First-principles data

formula & space group & functional & binding energy E_b of the lowest-energy direct exciton [eV] & first bright exciton energy E_X [eV] & refractive index at λ = 589 nm from the Bethe–Salpeter equation \\
\hline
RbNbP2O8 & #12 & HSE06+BSE & 1.210 & 3.542 & 1.867 \\